Simulation summary

## monoclinic hafnium oxide, complex of the H interstitial and the N interstitial, total magnetic moment 0 μB for q = +2 and 1 μB for q = +1, metastable configuration at q = +2
HISS results
remark: one charge is never the lowest (negative U)
mass-weighted displacement ΔQ between the charge states (+2/+1): 7.09 amu^½ Å
largest displacement of an atom between the charge states (+2/+1): 1.36 Å